DFT results

Within r²SCAN+rVV10//rev-vdW-DF2, *RhCl(CO)2 → *Rh(CO)2 + *Cl over Rh(100) (remark: this method puts whole depositions too far uphill) is found to have a ΔE_rxn (species adsorbed separately) of -0.59 eV.